DFT results

Within PBEsol, Mo3Se4 (R-3) is found to have a bulk modulus of 53 GPa.
Within r2SCAN, Y$_{15}$WO$_{18}$(O$_2$)$_7$ (Cm) is found to have a bulk modulus of 148 GPa.
La$_2$Zn$_5$Sn (Cmcm) was studied in r2SCAN, where its bulk modulus equals 71 GPa.
Within LDA, Ti$_2$ZnN (P6$_3$/mmc) is found to have a bulk modulus of 164 GPa.